DFT results

## gaseous SiMe2(SH), name: dimethyl(sulfanyl)silicon
CCSD(T)//ωB97X-D3(BJ) results
remark: not checked against measurements
vertical ionization potential: 7.37 eV
adiabatic IE: 6.31 eV
VEA: 0.68 eV
adiabatic EA: 1.46 eV
vertical detachment energy of the anion: 2.16 eV

## ligand redistribution Ga(C₂H₅)₃(g) + BH₃(g) → GaH(C₂H₅)₂(g) + BH₂CH₂CH₃(g)
ωB97X-D3(BJ) results
S(products) − S(reactants) at 298 K and 1 bar: 38.2 J/(mol K)
ΔZPVE from reactants to products: 1.5 kJ mol⁻¹

## amorphous Ga-Zn oxide (Ga:Zn = 2:1), H on metal at an O vacancy holding two H (charge 0)
HSE06 on r2SCAN geometries results
remark: such values missed their lab check, which had only other elements; a learned potential made the glass
site-averaged ²H NMR quadrupolar coupling magnitude C_Q (4 sites): 0.085 MHz
²H quadrupole coupling e²qQ/h (C_Q), smallest magnitude among 4 sites: 0.071 MHz
maximum magnitude of the ²H quadrupolar coupling constant C_Q over 4 sites: 0.099 MHz
standard deviation (1σ) of the magnitude of the ²H quadrupolar coupling constant C_Q over 4 sites: 0.013 MHz

## Sb on Ga's site in free-standing monolayer GaS
HSE results
favored charge state with the Fermi energy at the gap centre: 0.00 e
most positive thermodynamically stable charge: 2 e
q_min (stable charge states): -1 e

## trigonal divanadium nitride in No. 162
r²SCAN results
average Bader charge of V: 0.87 e
average Bader charge of N: -1.75 e

## initially clean monoclinic ZrO₂(-111) with 6.8 HBr per nm² adsorbed, 1.33 nm^2 surface supercell
r2SCAN+rVV10 results
remark: a rebuilt layer, which a real surface needn't reach
⟨q_Bader⟩, added Br, CN_Zr = 1: -0.63 e
mean bonded Br-Zr interatomic distance, added Br attached to 1 Zr: 2.751 Å

## gaseous ZrCp(OH), name: (cyclopentadienyl)(hydroxo)zirconium
ωB97M-V//ωB97X-D3(BJ) results
Zr 5s character of the orbital vacated on vertical ionization: 50 %
Zr 4d character of the orbital vacated on vertical ionization: 45 %
RMS radius of the vertically ionized orbital: 1.9 Å

## gas-phase dissociative ionization e⁻ + ScMe2 → ScMe⁺ + CH3 + 2 e⁻
ωB97M-V//ωB97X-D3(BJ) results
remark: not checked against measurements
thermochemical threshold at 0 K: 8.65 eV

## bare (10-10)-oriented GaN substrate, etch step Br2(g) → Br (on 1 Ga) + Br (on 1 N) (Br2 breaking its Br-Br bond), supercell cross-section 0.99 nm²
r2SCAN+rVV10 results
vacuum-aligned HOMO level of the starting slab: -5.88 eV
E_LUMO (slab, before reaction, vs. vacuum): -3.96 eV
outward dipole moment of the cell at the TS relative to the unreacted surface: -0.30 e Å

## Ru(cyclo-C(CHCH₃)CHCHCHCH)* → Ru* + cyclo-C(CHCH₃)CHCHCHCH* on Ru(10-11)
r2SCAN+rVV10//rev-vdW-DF2 results
remark: the same calculation in rev-vdW-DF2 missed its lab check
activation energy (E_a) relative to the adsorbed reactant state: 0.26 eV

## A-type lanthanum oxide, Al-on-La substitution (AlLa), spin-polarized, total moment 1 μB at charge state +1 and 0 μB at charge state 0
HISS + one-dimensional multiphonon theory with HSE06 coupling results
remark: the host also self-traps holes; from an extrapolated curve; such values missed their lab check badly, and real capture can be far faster
hole-capture cross section of the 0 charge state at 300 K, direct multiphonon process: 7.4e-15 cm²

## cubic AlZr₃ in No. 221, geometry optimized at the r²SCAN level
r2SCAN + Boltzmann transport with a constant mean free path results
remark: this method missed its lab check; the mean Hall coefficient's sign depends on the scattering that is assumed
normal Hall coefficient at 295 K (low field, negative for n-type conduction): 3.45 ×10⁻¹⁰ m³/C

## free-standing (110) slab of monoclinic (P21/c) Hf₀.₅Zr₀.₅O₂ with 8 cation layers, Hf and Zr alternating plane by plane, 1 surface O swapped for 2 F apiece on each side of a cell of area 38 Å²
r2SCAN on r2SCAN+rVV10 geometries results
remark: not checked against measurements
surface energy γ (mean of both faces, relative to the crystal and free HF and H2O at 0 K): 0.37 J m-2
excess energy over the bulk monoclinic (P21/c) polymorph and free HF and H₂O molecules at 0 K: 111.0 meV per cation
parent-crystal ΔE vs. bulk monoclinic (P21/c): 0.3 meV per cation
substitution energy per O replaced with 2 F, relative to the clean slab, with HF as reactant and H₂O as by-product (negative if exothermic): -2.871 eV
abs(E_vac(top face) − E_vac(bottom face)): 0.05 eV

## AlBrI₂* → AlI₂* + Br* step on the Al-terminated γ-TiAl(110) slab
optB88-vdW//rev-vdW-DF2 results
remark: this method puts whole depositions too far uphill
ΔE_r (each adsorbed species calculated separately): 0.02 eV

## orthorhombic CaIn₂Pd in No. 63, r2SCAN-relaxed structure, a < c < b
LAK + Boltzmann transport with a constant mean free path results
remark: the same calculation in r2SCAN missed its lab check; a component's sign depends on the scattering that is assumed
low-field ordinary Hall constant at 295 K for a field applied along the a direction (positive if hole-like): -0.688 ×10⁻¹⁰ m³/C
ordinary R_H at 295 K (H ∥ b, low-field limit, negative if electron-like): 4.30 ×10⁻¹⁰ m³/C
295 K low-field ordinary Hall coefficient (B along c, electrons negative, holes positive): -0.967 ×10⁻¹⁰ m³/C
directional mean of the ordinary Hall coefficient for ω_cτ ≪ 1 at 295 K (R_H < 0 for electrons): 0.883 ×10⁻¹⁰ m³/C

## amorphous mixed oxide of indium, gallium and zinc in the atomic proportions 4:1:1, In atom (bonded to 6 O at 2.11 to 2.34 Å), defect-free, melt-quenched sample 1
HSE06 on r2SCAN geometries results
remark: such values missed their lab check, which had only other elements; a learned potential made the glass; the sign means little, as η is near 1
¹¹⁵In nuclear quadrupole coupling constant (C_Q): -199 MHz